First-principles data

Si (001) (2×1 phase, H-capped elsewhere), band of the symmetric Ge-H stretch of GeH3 bonded to Ge (one mode per cell) at the reacting site before the step GeH3* → GeH* + H2(g) (at the two atoms of one dimer (Ge-GeH3 and Ge-H)), computational cell 2.4 nm² in area
functional: DFT (PBEsol)
remark: not checked against measurements; rough, from few k-points
absolute IR intensity A per cell (E ∥ surface, both directions summed): 56 km/mol

α-cristobalite SiO2(101) with 4.9 single silanols per nm², band of the bend of CH bonded to two C and Ru (mixed with the C-C stretch of CH bonded to two C and Ru; the 3rd highest in wavenumber of 5 such; 2 modes per cell) at the reacting site after the step O-H* + RuCp2 → O-Ru(C5H5)* + CpH, 1.6 nm² cell
functional: DFT (PBEsol)
remark: not checked against measurements; the product may have lower forms; rough, from few k-points
absolute IR intensity A per cell (E ∥ surface, both directions summed): 1.7 km/mol